With HSE06 on r²SCAN geometries, we obtain for I-doped SnO2 (P42/mnm, 3.12% of O sites substituted, 1.7×10²¹ cm⁻³) (neutral dopant array, unrelaxed cell (undoped r2SCAN lattice), site symmetry m, SOC off) (remark: not checked against measurements; the host is distorted throughout the cell; another form is close in energy, and other methods may prefer it) a doped-to-undoped band velocity ratio at the Fermi surface, corrected for supercell band folding of 0.96, a spectral weight of the band crossing E_F after unfolding of 89 %, an I character of the band at the Fermi surface of 3.2 % and a projection of the pristine host band onto the atom the dopant replaces, at the Fermi surface of 1.5 %.
With TASK on r²SCAN geometries, we obtain for Ca-doped ZnO (P63mc, 1.39% of Zn sites substituted, 5.9×10²⁰ cm⁻³) (neutral dopants arranged periodically, fixed undoped r2SCAN cell, without spin-orbit interaction) (remark: not checked against measurements) a folding-corrected conduction band slope dE/dk relative to the undoped band's, at the energy one electron per dopant would fill up to of 1, a spectral weight retained by the unfolded CB at the energy that one electron per dopant would fill it to of 98 %, a calcium admixture in the conduction band at the level reached if each dopant gave one electron of 0.2 % and a contribution of the replaced host atom to the conduction band before doping, at the Fermi level for one electron per dopant of 0.7 %.
Calculations on InAs:N (F-43m, [N] = 1.1×10²¹ cm⁻³, 6.25% of the As sublattice) (regular array of uncharged dopant atoms, r2SCAN+rVV10-optimized cell of the undoped host, spin-orbit effects omitted) with HSE06 on r²SCAN geometries (remark: not checked against measurements; the doped cell is a semimetal) yield a folding-corrected conduction band slope dE/dk relative to the undoped band's, at the energy one electron per dopant would fill up to of 1.01, a spectral weight retained by the unfolded CB at the energy that one electron per dopant would fill it to of 63 %, a nitrogen admixture in the conduction band at the level reached if each dopant gave one electron of 7.5 % and a contribution of the replaced host atom to the conduction band before doping, at the Fermi level for one electron per dopant of 3.3 %.
With HSE06 on r²SCAN geometries, we obtain for cubic BN (F-43m) doped with Be on 1.56% of the B sites (1.3×10²¹ cm⁻³) (neutral dopants arranged periodically, fixed undoped r2SCAN cell, without spin-orbit interaction) (remark: not checked against measurements) a doped-to-undoped band velocity ratio at the Fermi surface, corrected for supercell band folding of 0.94, a spectral weight of the band crossing E_F after unfolding of 88 %, a Be character of the band at the Fermi surface of 2.0 % and a projection of the pristine host band onto the atom the dopant replaces, at the Fermi surface of 0.3 %.